| compound | method | remark | result |
|---|---|---|---|
| a single Ru adatom on Mo(110) under 1.5% of biaxial tension | transition-state theory on r²SCAN+rVV10 | not checked against measurements | rate per path of hopping in the easiest direction (25 °C) 1.7 s⁻¹; rate per path of hopping in the easiest direction (100 °C) 440 s⁻¹; rate per path of hopping in the easiest direction (250 °C) 250000 s⁻¹; rate per path of hopping in the easiest direction (400 °C) 8.4e+06 s⁻¹ |
| single Co adatom on a 1-ML pseudomorphic Pt overlayer on Ru(0001) | transition-state theory on PBEsol with r²SCAN+rVV10's prefactor | not checked against measurements; the added element's arrangement is assumed; only a scale, as the barrier is under 3 kT | rate per path of hopping in the easiest direction (250 °C) 2.1e+11 s⁻¹; rate per path of hopping in the easiest direction (400 °C) 3.6e+11 s⁻¹ |